DFT results

orthorhombic InMn2Hf3 (Cmmm) was studied in PBEsol, where its lowest zone-centre optic mode frequency (negative when imaginary) equals 51.08 cm⁻¹.

Within r²SCAN, rhombohedral Mg2Zn2SeTe3 (R3m) (using the Cd2Mg2SeTe3 cell parameters) is found to have a lowest zone-centre optic mode frequency (negative when imaginary) of 35.82 cm⁻¹, an ε∞ (isotropic average) of 6.154 and a zero-frequency electronic refractive index (directional average) of 2.481.

Within PET-OMat-S (machine-learned potential), orthorhombic Ag2Pt5Pd (Immm) is found to have a lowest zone-centre optic mode frequency (negative when imaginary) of 70.18 cm⁻¹.

Within CHGNet 0.3.0+D3(BJ) (machine-learned potential), monoclinic Ga3In3Sb2P4 (Cm) is found to have a lowest zone-centre optic mode frequency (negative when imaginary) of 16.70 cm⁻¹.